DFT results

r²SCAN+rVV10//rev-vdW-DF2 run on reaction Rh(CH3)F5* + H* → RhF5* + CH4* on the Rh(111) surface (remark: the same calculation in rev-vdW-DF2 missed its lab check; the energy of spin polarization is rev-vdW-DF2's; may be too high, as its change with spin is borrowed; the saddle is only one stage's, and another may be higher; a much lower path may exist; DFT didn't follow the whole path; the slab's lower magnetic state isn't used) finished: activation barrier from the separately adsorbed reactants = 1.17 eV
ωB97M-V/SMD//B3LYP-D4 run on third intermediate in the aqueous cleavage of the Si-O bond of SiF3-OSi(OH)3 (a cluster model of SiO2) by water, 3 further explicit waters, in pure water, associative path; at this point: adduct finished: Si-O Wiberg bond order (bond to the leaving group) = 0.36, intrinsic atomic orbital charge on the central Si = 2.03 e, intrinsic atomic orbital charge on the leaving O = -0.87 e
r2SCAN run on amorphous oxide with a metal composition of In:Ga:Zn = 1:3:6, H atom (of a hydroxyl; nearest O at 0.970 and 2.25 Å; its O has Zn at 1.97 Å (which has 4 O), In at 2.14 Å (5 O)) at interstitial H (charge +1; as a hydroxyl; nearest metals Zn at 2.5 Å, Zn at 2.5 Å, In at 2.7 Å, Ga at 2.9 Å and Zn at 3.0 Å) (remark: such values missed their lab check, which had only other elements; a learned potential made the glass; the structure isn't a minimum in HSE06) finished: quadrupole coupling C_Q of ²H = 0.286 MHz, field-gradient asymmetry η = 0.09
r2SCAN run on cubic germanium (Fd-3m, no. 227), in compression along [111], other stresses relaxed finished: Young's modulus (at small strain) = 152 GPa
ωB97M-V/SMD//B3LYP-D4 run on second transition state in the aqueous oxidation of the Si-Si bond of SiH2(OH)-SiF3 (a cluster model of silicon) by H2O2, 3 further explicit waters, etchant at 1 mol/L, multistep oxidation; at this point: Si-O forms, Si-Si breaks, O-O breaks and H transfer finished: Si-Si Wiberg bond order (bond to the leaving group) = 0.67, intrinsic atomic orbital charge on the central Si = 0.75 e, intrinsic atomic orbital charge on the leaving Si = 1.74 e, Si-O Wiberg bond order (forming bond) = 0.16
ωB97M-V//r²SCAN+rVV10 run on adsorbate-free InP(110), etch step *In + *PH2 + HCl(g) → *In-Cl + PH3(g) (HCl turning PH2 into PH3; once the site has reacted with 2 HCl), 1.47 nm² cell (remark: not checked against measurements; a better way to the gas may need less; the reference surface relaxed to a lower form) finished: desorption energy of the gaseous product = 0.06 eV
r²SCAN on HSE06 geometries run on diamond cubic silicon, interstitial osmium atom (Os_i), charge -1, spin 1/2, about D2d symmetry, nucleus: Si with 4 Si at 2.35 to 2.36 Å, 4.48 Å from the atom with the most spin, mean of 4 alike (remark: the isotropic part lacks core polarization) finished: isotropic ²⁹Si hyperfine coupling a = 2.94 MHz, axial ²⁹Si hyperfine coupling b (A∥ = a + 2b) = -0.15 MHz
PBEsol on HSE06 geometries run on α-quartz silica, defect pair of substitutional phosphorus on the silicon site and an interstitial fluorine atom (P_Si–F_i), charge +1, spin 1/2, about C1 symmetry, nucleus: Si with 4 O at 1.59 to 1.68 Å, 1.68 Å from the atom with the most spin (remark: HSE06, which gave the structure, may spread the hole too far; the isotropic part lacks core polarization) finished: isotropic ²⁹Si hyperfine coupling a = 19.9 MHz, axial ²⁹Si hyperfine coupling b (A∥ = a + 2b) = -0.79 MHz
PBEsol + dilute-defect thermodynamics with r²SCAN vibrations run on orthorhombic palladium monosilicide (Pnma, no. 62), palladium self-interstitial (Pd_i), in an open site, not as a dumbbell, lowest such form found (remark: not checked against measurements) finished: log10 of the equilibrium concentration per lattice site at 400 °C (stoichiometric crystal) = -12.6, log10 of the equilibrium concentration per lattice site at 400 °C (0.2 at.% excess Pd) = -8.2, log10 of the equilibrium concentration per lattice site at 400 °C (0.2 at.% excess Si) = -16.7
HSE06-D3(BJ)//r²SCAN+rVV10 run on Si0.5Ge0.5(001) 2×1 surface with spectator H adatoms away from the reaction site, reaction Cl* + H* → HCl(g) (recombinative desorption) at neighbouring atoms of two dimers in one row (Si-Cl and Si-H), 2.46 nm² cell (remark: not checked against measurements; one random arrangement of the alloy) finished: reaction energy (to the separated products) = 3.19 eV, reaction energy (to the adsorbed products, before desorption) = 2.88 eV, desorption energy of the gaseous product = 0.31 eV
harmonic transition-state theory on rev-vdW-DF2 run on *CH2C(C)C(CH2)CH2 → *CH2CCH2 + *CH2CC on the Al-terminated (100) facet of RuAl (remark: this method missed its lab check on barriers) finished: log10 of the forward rate constant in s⁻¹ (200 °C) = -0.3, log10 of the forward rate constant in s⁻¹ (300 °C) = 2.1, log10 of the forward rate constant in s⁻¹ (400 °C) = 3.9, log10 of the backward rate constant in s⁻¹ (300 °C, per site at unit coverages) = 5.0
optB88-vdW//rev-vdW-DF2 run on cyclo[C(CHCH3)CHCHCHCH](ads) → cyclo[C(CHCH2)CHCHCHCH](ads) + H(ads) on the mixed Ru/Si-terminated (110) surface of CsCl-structured RuSi (remark: not checked against measurements) finished: reaction energy (each species adsorbed separately) = 0.20 eV
HSE06 run on near-interfacial V_O in an amorphous HfO2/Al2O3 bilayer, both layers amorphous, 5.1 Å into the amorphous Al2O3 from interface 2, at a site bonded to 3 Al (remark: one site in one model; shallow levels aren't counted; a lower structure may be missing) finished: stable charge with the Fermi level at the VBM of amorphous HfO2 = 2 e, stable charge with the Fermi level at the CBM of amorphous HfO2 = 0.00 e
r²SCAN + Boltzmann transport with a constant mean free path run on BaAlGeF (P4/nmm), r2SCAN structure (remark: this method missed its lab check; the mean Hall coefficient's sign depends on the scattering that is assumed; may not be converged; the bands' parts of the mean Hall coefficient nearly cancel, so unequal scattering could change even its sign; so anisotropic that a polycrystal's value can lie far from the mean; numerically unsure, as it hardly conducts in one direction) finished: ordinary weak-field Hall coefficient at 295 K (negative if electron-like) (field along a) = 54.8 ×10⁻¹⁰ m³/C, ordinary weak-field Hall coefficient at 295 K (negative if electron-like) (field along c) = 20.6 ×10⁻¹⁰ m³/C, ordinary weak-field Hall coefficient at 295 K (negative if electron-like) (averaged over directions) = 43.4 ×10⁻¹⁰ m³/C
ωB97M-V//ωB97X-D3(BJ) run on gas-phase dissociation AlMe2(OAc)⁺ → AlMe2⁺ + OAc (remark: not checked against measurements) finished: dissociation energy at 0 K = 3.30 eV
HSE06 run on monoclinic IGZO (P2/m, no. 10), substitutional mercury on the gallium site (Hg_Ga), with its cations ordered, in its lowest form at each charge (remark: the supercell may bias an open shell's anisotropy; not checked against measurements) finished: slope of the formation energy with tensile biaxial strain in the (001) plane (charge 0) = -134 meV/%, slope of the formation energy with tensile strain under uniaxial stress along [100] (charge 0) = -35 meV/%